DFT results

## BiSbTe3 [P2/m], interstitial As, an ordered alloy
DD-RSH-CAM results
nearest-neighbour As–Te distance, charge state +3: 2.76 Å
nearest-neighbour As–Te distance, charge state -1: 2.58 Å